Calculated properties

[harmonic transition-state theory on optB88-vdW//rev-vdW-DF2] bond scission of adsorbed SiH2 that gives SiH* and H* on nickel (111) (remark: the same calculation in rev-vdW-DF2 missed its lab check on barriers): log10 of the backward rate constant in s⁻¹ (300 °C, per site at unit coverages) = 10.4
[harmonic transition-state theory on r2SCAN+rVV10//rev-vdW-DF2] surface reaction HCl* + O* → OH* + Cl* on the Mo(321) surface (remark: the same calculation in rev-vdW-DF2 missed its lab check on barriers; no saddle was found on the path): log10 of the backward rate constant in s⁻¹ (300 °C, per site at unit coverages) = -4.4
[harmonic transition-state theory on optB88-vdW//rev-vdW-DF2] AlFI3* → AlFI2* + I* on Al/Rh-terminated RhAl(110) (remark: the same calculation in rev-vdW-DF2 missed its lab check on barriers; a bond is so stretched that an adsorbate may be little more than its pieces; the barrier may be too low, as DFT didn't follow the whole path): log10 of the backward rate constant in s⁻¹ (300 °C, per site at unit coverages) = 7.3
[harmonic transition-state theory on optB88-vdW//rev-vdW-DF2] the reaction BO* → B* + O* on Al/Sc-terminated Al3Sc(111) (remark: the same calculation in rev-vdW-DF2 missed its lab check on barriers; the surface itself rearranges; an adsorbed atom has sunk below the surface; the saddle has no imaginary mode on a rigid slab): log10 of the backward rate constant in s⁻¹ (300 °C, per site at unit coverages) = 0.8